Simulation summary

HSE06 predicts that InAl4P2As3 in I-4m2 has a calculated widest gap near the Fermi level of 1.975 eV and a calculated gap between filled and empty levels of 1.975 eV.
HSE06 gives In₃Hg₂Ag₃Te₄Se₄ in P2, monoclinic a hole mass (harmonic mean over directions) of 0.167 m_e and an energy of mixing from Ag3Hg2In3Te8 and Ag3Hg2In3Se8 in the P-4 structure of 12.19 meV/atom.
MACE-MPA-0 (machine-learned potential) predicts that the (110) surface of MnFe2CoNi2 in P4/mmm (3.4 Å film) has a surface energy of 2.03 J/m².
PBEsol gives NiFeSn₂Zr₂ in P42₁2, tetragonal a density of states within about 0.4 eV of the Fermi level of 0.822 states/eV per atom.
MS-B86bl predicts that a (100)-oriented surface of Al₄YMg in Immm, orthorhombic (slab thickness = 8.9 Å) has a density of states within about 0.2 eV of the Fermi level of 0.525 states/eV per atom.
SG4 predicts that SnInCo₂La₁₀ in I4/mmm, tetragonal (remark: doubtful: the cell and its end members may not have kept one structure) has an energy of mixing from La5CoSn and La5CoIn in the P4/mmm structure of -0.839 meV/atom.
TASK gives Sb substituting for Sn in Ti2Sn in P63/mmc (6.25% Sb) a density of states within about 0.4 eV of the Fermi level of 0.731 states/eV per atom.
r2SCAN gives a (112̄0)-oriented surface of Co₃Fe in R3̄m, rhombohedral (slab thickness = 7.4 Å) a work function of 4.29 eV.
PBEsol gives the Ti_V defect in Rh₅VMg₂B₂ in P4/mbm, tetragonal (1/4 substitution) a density of states within about 0.4 eV of the Fermi level of 0.368 states/eV per atom, a spin polarisation near the Fermi level of 8.18 % and a largest spin moment on one atom of 0.414 μB.
PET-OMat-S (machine-learned potential) gives Ga₂Au₈Mg in C2/m, monoclinic a formation energy of -0.23 eV per atom.
HSE06 predicts that the Au_Ni defect in L12 Ni₃Pt in Pm3̄m, cubic (1/24 substitution) (remark: doubtful: the cell isn't fully relaxed) has a density of states within about 0.4 eV of the Fermi level of 0.380 states/eV per atom, a spin polarisation near the Fermi level of -56.02 %, a net spin moment of the cell of 25.4 μB and a largest spin moment on one atom of 1.259 μB.
PBEsol gives SnHfLi₄Na₄O₈ in P1̄, triclinic (remark: doubtful) a hole mass (harmonic mean over directions) of 1.440 m_e.